Calculated properties

Calculations on Al₄HfSc in F-43m, no. 216 with LAK yield a density of states within about 0.2 eV of the Fermi energy of 0.293 states/eV per atom. Calculations on Fe₄Si₄U in I4/m, no. 87 (under biaxial strain of +1.2% in the (001) plane) with PBEsol+SOC (remark: not the ground state) yield a density of states within about 0.2 eV of the Fermi energy of 1.269 states/eV per atom, a maximum atom-resolved spin moment of 1.279 μB and a magnitude of the largest atomic orbital magnetic moment of 1.244 μB.